O interstitial near the amorphous HfO₂/amorphous Al₂O₃ interface, 1.8 Å deep in the a-HfO₂ layer measured from interface 1, with bonds to 2 Al and 1 O when charged +2, and to 4 Al when charged -2
functional: HISS
remark: one site in one model; a metastable level in HSE06; the defect moves or rebonds away from this site; its depth differs with its charge; the same calculation in HSE06 missed its lab check
transition level above valence band of amorphous HfO2 (+2/+1): 1.26 eV

α-Al₂O₃, zinc-for-aluminum substitution complexed with a nitrogen-for-oxygen substitution, charge +1, spin 1/2, about C1 symmetry, nucleus: O with 4 Al at 1.85 to 2.01 Å, 2.59 Å from the atom with the most spin
functional: DFT-HSE06
remark: this charge is never the stable one
principal ¹⁷O hyperfine value (smallest in size): -7.79 MHz
principal ¹⁷O hyperfine value (middle in size): -7.87 MHz
principal ¹⁷O hyperfine value (largest in size): -31.4 MHz
core-polarization part of the isotropic ¹⁷O hyperfine coupling: 6.13 MHz